DFT results

* m-HfO2, N–Ta defect pair (N_{O}–Ta_{Hf}), charge +1, spin 1/2, on the O site with 3 Hf at a mean 2.08 Å, about C1 symmetry, nucleus: N with 1 Ta at 2.02 Å and 2 Hf at 2.16 to 2.22 Å, part of the defect and with the most spin: HSE06 (remark: this charge is never the stable one) p-orbital spin population in the atom's PAW sphere 0.514 electrons